Calculated properties

Q: What does r²SCAN+rVV10 give for AlRhNi₂ (space group P4/mmm) (using the Pt₂RhAl cell parameters)?
A: The average DOS within approximately ±0.2 eV of the Fermi level is 0.846 states/eV per atom, the mean Fermi speed is 3.020 10⁵ m/s, the electron spin polarization in an energy window around EF is -49.66 % and the highest spin moment of any atom is 0.684 μ_B.

Task: estimate the PBEsol result for AlTaZrC (space group Cm).
Answer: formation energy from the elements -0.6 eV per atom